{"compound": "H-capped silicon (100)-(2×1) surface, one H on each atom of the dimers", "system": "reaction Si-H* + SiH3(NSi2H6) → Si-SiH3* + disilazane, lateral cell area: 1.18 nm²", "method": "ωB97M-V//r²SCAN+rVV10 with a CCSD(T) cluster correction", "remark": "not checked against measurements", "reaction energy to the adsorbed products, relative to the separated reactants [eV]": -0.07, "reaction energy from the separated reactants to the separated products [eV]": 0.28, "desorption energy of the gaseous by-product [eV]": 0.35}